DFT results

Within r2SCAN with HSE06 band edges, the point defect F_Se in CdZn₇Se₈ (F4̄3m) (lattice site 16e (0.87, 0.87, 0.87), growth environment where the defect forms most readily) is found to have a formation energy with Fermi level in mid gap of 0.82 eV.
The point defect v_S in Cu₄Zr₇S₁₆ (R3m) (9b site (0.17, 0.83, 0.02), under growth conditions most favorable to the defect) was studied in r2SCAN with HSE06 band edges (remark: further charges may be stable), where its formation energy with Fermi level in mid gap equals 0.73 eV.
Within r2SCAN+rVV10 with HSE06 band edges, interstitial Te in YCuTe2 (P3m1) (in the growth that favours it most) (remark: further charges may be stable) is found to have a formation energy with Fermi level in mid gap of 2.56 eV.
Within r2SCAN with HSE06 band edges, the point defect Mg_Ga in CuAu-ordered InGaP₂ (under the most favorable growth conditions for the defect) is found to have a formation energy with Fermi level in mid gap of 0.20 eV.